Within PBEsol, Al4Sc3Ge2 (space group P-62m) is found to have a formation energy from the elements of -0.56 eV atom⁻¹.
Within r2SCAN, chalcopyrite AlGaN2 is found to have a V/N of 10.9 Å³ per atom.
Sn3Si2Ge2C3 (space group Cm) was studied in PBEsol (remark: doubtful), where its ΔE_mix vs. Cm Sn3Si4C3 and Cm Sn3Ge4C3 equals 21.10 meV atom⁻¹.
Within GW (G0W0@PBE), RbCsHCl (space group R3m) is found to have a calculated Eg of 5.47 eV.
AlMn2B2 MAB phase (under uniaxial strain of -2% in the [100] direction) was studied in PET-OMat-S (machine-learned potential), where its lowest zone-centre optic mode frequency (negative when imaginary) equals 208.3 cm^-1.
IrAg2Sc3 (space group P-3m1) was studied in PBEsol, where its formation energy from the elements equals -0.54 eV atom⁻¹.
LuAuGe (space group P63mc) (+2% uniaxial strain along [1-100], other dimensions held) was studied in PET-OMAD-S (machine-learned potential), where its E(ε) − E(0) equals 4.010 meV atom⁻¹ and its stress along the uniaxial loading direction (positive for tension) equals 3.200 GPa.
BaCaZnBi2 (space group Cmc21) was studied in PET-OMAD-S+D3(BJ) (machine-learned potential), where its lowest zone-centre optic mode frequency (negative when imaginary) equals 40.41 cm^-1.
MgCa2PAs (space group Cmc21) (+1.6% equibiaxial strain in (010)) was studied in LDA, where its V/N equals 23.6 Å³ per atom.
GaIn4AsSb4 (space group R3m) was studied in PET-OMat-S (machine-learned potential), where its G_Hill equals 18.86 GPa, its isotropic Young's modulus in the Voigt–Reuss–Hill (VRH) scheme equals 48.71 GPa, its elastic stiffness c11 equals 68.43 GPa, its elastic stiffness c12 equals 27.24 GPa, its elastic stiffness c13 equals 20.73 GPa and its elastic stiffness c33 equals 76.14 GPa.
MoNbSe3Te (space group P3m1) (-2% equibiaxial strain in (0001)) was studied in rVV10, where its electronic density of states near the Fermi level (within about 0.2 eV) equals 0.589 states/eV per atom, its E(ε) − E(0) equals 9.889 meV atom⁻¹ and its mean in-plane stress σ∥ (positive = tensile) equals -3.476 GPa.
Within r2SCAN, AlCo2Sc (space group Fm-3m) is found to have an electronic density of states near the Fermi level (within about 0.2 eV) of 0.137 states/eV per atom.